Computed values

- double perovskite Ca2GaTaO6: r2SCAN root mean square displacement (RMSD) of Ta along the crystallographic a axis at 298 K 0.054 angstrom, root-mean-square displacement of tantalum atoms along b at 298 K 0.053 angstrom, u_rms,∥c(Ta, 298 K) 0.053 angstrom, root mean square displacement (RMSD) of O along the crystallographic a axis at 298 K 0.076 angstrom, root-mean-square displacement of oxygen atoms along b at 298 K 0.077 angstrom, u_rms,∥c(O, 298 K) 0.077 angstrom
- SnTa2O6 (C2/c): r2SCAN root mean square displacement (RMSD) of O along the crystallographic a axis at 298 K 0.080 angstrom, root-mean-square displacement of oxygen atoms along b at 298 K 0.082 angstrom, u_rms,∥c(O, 298 K) 0.079 angstrom
- Y2MgCu2 (P4/mbm): r2SCAN u_rms,∥c(Y, 298 K) 0.107 angstrom, 298 K rms displacement ⟨u_⊥c²⟩^(1/2) of yttrium atoms 0.111 angstrom, u_rms,∥c(Mg, 298 K) 0.133 angstrom, 298 K rms displacement ⟨u_⊥c²⟩^(1/2) of magnesium atoms 0.113 angstrom, u_rms,∥c(Cu, 298 K) 0.125 angstrom, 298 K rms displacement ⟨u_⊥c²⟩^(1/2) of copper atoms 0.112 angstrom
- mercurous tungstate (Hg2WO4) (C2/c): r2SCAN+rVV10 root mean square displacement (RMSD) of O along the crystallographic a axis at 298 K 0.118 angstrom, root-mean-square displacement of oxygen atoms along b at 298 K 0.110 angstrom, u_rms,∥c(O, 298 K) 0.119 angstrom
- Ba2Cu2NiF12 (P-1): r2SCAN+U root mean square displacement (RMSD) of Ba along the crystallographic a axis at 298 K 0.111 angstrom, root-mean-square displacement of barium atoms along b at 298 K 0.090 angstrom, u_rms,∥c(Ba, 298 K) 0.100 angstrom, root mean square displacement (RMSD) of Cu along the crystallographic a axis at 298 K 0.082 angstrom, root-mean-square displacement of copper atoms along b at 298 K 0.081 angstrom, u_rms,∥c(Cu, 298 K) 0.084 angstrom
- Sr3Cu2Fe2O5S2 (I4/mmm): r2SCAN u_rms,∥c(Sr, 298 K) 0.102 angstrom, 298 K rms displacement ⟨u_⊥c²⟩^(1/2) of strontium atoms 0.085 angstrom, u_rms,∥c(Cu, 298 K) 0.124 angstrom, 298 K rms displacement ⟨u_⊥c²⟩^(1/2) of copper atoms 0.137 angstrom, u_rms,∥c(Fe, 298 K) 0.071 angstrom, 298 K rms displacement ⟨u_⊥c²⟩^(1/2) of iron atoms 0.069 angstrom
- Tl2MnSnTe4 (I-42m): r2SCAN+rVV10 u_rms,∥c(Te, 298 K) 0.135 angstrom, 298 K rms displacement ⟨u_⊥c²⟩^(1/2) of tellurium atoms 0.134 angstrom
- cesium praseodymium sulfate (CsPr(SO4)2) (Pnna): r2SCAN root mean square displacement (RMSD) of Cs along the crystallographic a axis at 298 K 0.137 angstrom, root-mean-square displacement of cesium atoms along b at 298 K 0.133 angstrom, u_rms,∥c(Cs, 298 K) 0.141 angstrom, root mean square displacement (RMSD) of Pr along the crystallographic a axis at 298 K 0.119 angstrom, root-mean-square displacement of praseodymium atoms along b at 298 K 0.106 angstrom, u_rms,∥c(Pr, 298 K) 0.086 angstrom